Computed values

Q: What does r2SCAN+SOC give for triclinic BaNpO₄(OH)·H₂O (space group No. 2) (remark: The undoped crystal's own electrons and holes change the coefficient by 10 μV/K or more up to 10¹⁹ per cm³ at 900 K, and the second set's often at heavier doping and lower temperature too. Those values, of which some even have their sign reversed, hang on the gap, and on giving electrons and holes the same relaxation time. r2SCAN usually makes a gap too narrow. HSE06 gives these bands a gap of 3.18 eV; The electrons are so heavy that they may hop rather than move in bands, which the calculation assumes)?
A: The thermoelectric power of the undoped crystal at 900 K is 799 μV K⁻¹.